DFT results

non-crystalline Al2O3 with 7.2 surface OH groups per square nanometer, tetrakis(dimethylamido)hafnium adsorbed on a full inhibitor layer of (dimethylamino)trimethylsilane (bound by SiMe3(NMe2) + H* → SiC3H9* + C2H7N; 2.7 per nm²), less one molecule per cell,, 1.11 nm² cell
functional: ωB97M-V//r2SCAN+rVV10
remark: not checked against measurements; one patch of a glass that a learned potential made; the slab has a lower form
molecular adsorption energy, E(surface + molecule) − E(surface) − E(molecule): -1.17 eV

W(110) (clean surface), bis(cyclopentadienyl)dihydridomolybdenum adsorbed on a full inhibitor layer of aniline (bound by aniline → C6H6N* + ½ H2; 2.0 per nm²), less one molecule per cell,, 1.48 nm² cell
functional: transition-state theory on rev-vdW-DF2//r2SCAN+rVV10
remark: not checked against measurements; with estimated vibrations
Arrhenius activation energy of molecular desorption at 250 °C: 4.28 eV
common logarithm of k_des in s⁻¹ for the molecularly adsorbed species leaving intact at 150 °C: -33.1
common logarithm of k_des in s⁻¹ for the molecularly adsorbed species leaving intact at 250 °C: -23.3
common logarithm of k_des in s⁻¹ for the molecularly adsorbed species leaving intact at 350 °C: -16.7

MgO, Al_i center
functional: HSE06 + a hydrogenic model with r2SCAN's band mass
remark: a lower state may be missing; the host's gap may be too narrow; this method missed its lab check
E(1+/0) - E_VBM: 6.49 eV
donor ionization energy (1+/0): 0.05 eV

beta-Ga2O3 (C2/m), interstitial K
functional: DD-RSH-CAM + a hydrogenic model with r2SCAN's band mass
remark: a lower state may be missing; the host's gap may be too wide; this method missed its lab check
E(1+/0) - E_VBM: 5.71 eV
donor ionization energy (1+/0): 0.03 eV

the reaction Ru(dmbd)(CO)3* + O* → Ru(dmbd)(CO)2* + CO2* on Ru(0001) precovered with 7.5 O per nm², 1.59 nm² cell, dmbd: 2,3-dimethylbutadiene
functional: harmonic transition-state theory on optB88-vdW//rev-vdW-DF2
remark: the same calculation in rev-vdW-DF2 missed its lab check on clean surfaces' barriers; an adsorbed state may be short-lived; the barrier may be too high, as the path starts above the reactants' lowest state; only an estimate, as no saddle converged; may be too fast, as any rise to the separated fragments isn't counted
log10 of the forward rate constant in s⁻¹ at 200 °C, per site at unit coverages: -17.0
log10 of the forward rate constant in s⁻¹ at 300 °C, per site at unit coverages: -11.6
log10 of the forward rate constant in s⁻¹ at 400 °C, per site at unit coverages: -7.7

the reaction SiClOCH(CH3)2* → CH3CH(CH3)O* + SiCl* on Si-terminated C49-TiSi2(021) (axes a < c < b)
functional: optB88-vdW//rev-vdW-DF2
remark: not checked against measurements
energy change of the surface reaction, each species adsorbed on its own: -0.59 eV

HfSi2 (Cmcm), 0.2 at.% excess Si
functional: r2SCAN + transition-state theory with r2SCAN vibrations
remark: this method missed its lab check on diffusion in compounds; a lower path may exist
Arrhenius activation energy of the c-axis mass-transport diffusion coefficient of Si (not the tracer coefficient) at 300 °C: 1.30 eV
lg D of Si parallel to c at 100 °C, mass-transport diffusivity rather than tracer diffusivity, D in cm² s⁻¹: -19.8
lg D of Si parallel to c at 300 °C, mass-transport diffusivity rather than tracer diffusivity, D in cm² s⁻¹: -13.7
lg D of Si parallel to c at 400 °C, mass-transport diffusivity rather than tracer diffusivity, D in cm² s⁻¹: -12.0
pre-exponential factor of the net-transport (non-tracer) diffusion coefficient of Si along the c axis: 0.006 cm²/s
activation volume for net-transport (non-tracer) diffusion of Si along the c axis: 1.07 atomic volumes

methyl-functionalized amorphous SiO2 (model of SiOCH) with 2.8 Si-CH3/nm² and 1.4 OH/nm², reaction OH* + Si(OH)(OtBu)3 → C12H27O4Si* + H2O (Si(OH)(OtBu)3 = tris(tert-butoxy)(hydroxy)silane), 1.45 nm² cell
functional: HSE06-D3(BJ)//r2SCAN+rVV10
remark: not checked against measurements; one patch of a glass that a learned potential made; the slab may have a lower form
reaction energy with the products still adsorbed, referenced to the separated reactants: -0.99 eV
ΔE_rxn (separated reactants → separated products): -0.74 eV
ΔE_rxn (separated reactants → separated products, surface annealed): -0.87 eV
E_des of the gaseous product: 0.26 eV

α-Si3N4, Si-site vanadium, on the 6c site with 4 N neighbours at a mean 1.74 Å, with the pure elements as reservoirs
functional: HSE06
remark: a hybrid suits this metal reservoir poorly; not checked against measurements
defect formation energy at mid-gap: 0.83 eV
equilibrium charge state for a mid-gap Fermi level: -1 e
formation energy at the VBM for charge state +1: -0.18 eV
formation energy at the VBM for charge state 0: 1.16 eV
formation energy at the VBM for charge state -1: 3.90 eV
formation energy at the VBM for charge state -2: 9.49 eV

AlN (P6_3mc), lattice N atom given an initial recoil energy, wurtzite structure, bonded to 4 Al, 192-atom cell at 0 K, kicked about 3° off [0001], 69° from pointing at a bonded neighbour, on a line that passes 0.2 Å from the Al atom 3.1 Å ahead, one trajectory after a recoil of 74 eV
functional: HSE06 on r2SCAN geometries
remark: not checked against measurements
trajectory's peak potential energy above that of the defect-free crystal: 53.76 eV

freestanding (100)-oriented tetragonal HfO2 (P42/nmc) thin film with a thickness of 8 cation layers, indexed on a 3.6 × 3.6 × 5.2 Å cell, with 1 × (O added as a peroxide) on each face per 37 Å² cell
functional: r2SCAN+rVV10
remark: not checked against measurements; it may have no barrier to the lower form; only metastable
cation interlayer relaxation Δd_1,2 vs. bulk (counted from the surface inward, top and bottom averaged): -18.9 %
cation interlayer relaxation Δd_2,3 vs. bulk (counted from the surface inward, top and bottom averaged): 10.9 %
cation interlayer relaxation Δd_3,4 vs. bulk (counted from the surface inward, top and bottom averaged): -3.4 %
cation interlayer relaxation Δd_4,5 vs. bulk (counted from the surface inward, top and bottom averaged): 2.7 %

am-InGaZnO4, Ga atom (with a share of the trapped electrons; neighbours O at 1.90, 1.90 and 1.91 Å; nearest metal Zn at 2.49 Å; 1.42 Å from the defect) at an O vacancy (charge 0; the missing O was bonded to 2 Ga and 2 Zn; nearest metals Ga at 1.4 Å, Zn at 1.6 Å, Zn at 2.3 Å, Ga at 2.4 Å and Zn at 3.5 Å)
functional: HSE06 ΔSCF on r2SCAN geometries
remark: not checked against measurements; a learned potential made the glass
Ga 2p core-level binding energy shift relative to the Ga average in the defect-free film: -0.38 eV

bilayer van der Waals heterostructure of ZrS2 on GaSe with parallel AbbA BcA stacking, sites lettered from the bottom, anions in capitals, strained to a common lattice
functional: HSE06-D3(BJ) on r2SCAN+rVV10 geometries
remark: not checked against measurements
electrostatic potential of the top vacuum region relative to the bottom one: -19.2 mV

polar o-phase (Pca21) ZrO2 (001) film with 8 layers of metal ions and vacuum on both sides, polar axis c, with 2 H2O taken up on each face per 27 Å² cell, faces named by its polarization as cut
functional: one-shot HSE06 on r2SCAN+rVV10 orbitals and geometries
remark: the same calculation in r2SCAN+rVV10 missed its lab check; the film left that phase as it relaxed, and what it became depends on the search; rough, as the bare film leaves this phase
energy of adsorption on the initially bare film, per H2O (negative when energetically favoured): -1.259 eV

the reaction Si2H6* → 2 SiH3* on Mo(111)
functional: r2SCAN+rVV10//rev-vdW-DF2
remark: the same calculation in rev-vdW-DF2 missed its lab check; it probably has a faster way to split
Ea from the adsorbed reactant: 0.00 eV
transition-state level on the energy profile, with the gas-phase reactant as zero: -2.30 eV

SiF2I_ad → SiFI_ad + F_ad on IrSi (011) (Si-terminated, axes b < a < c)
functional: r2SCAN+rVV10//rev-vdW-DF2
remark: the same calculation in rev-vdW-DF2 missed its lab check
Ea from the adsorbed reactant: 0.44 eV